Simulation summary

| Crystal | System | Method | Remark | Length of the newly formed W–O bond in the product [Å] |
|---|---|---|---|---|
| dried amorphous SiO2, with strained, exposed Si and 1.4 free OH per nm² | reaction O-H* + WF6 → O-WF5* + HF (first ligand exchange), 1.45 nm² supercell | r2SCAN+rVV10 | one patch of a glass that a learned potential made | 1.84 |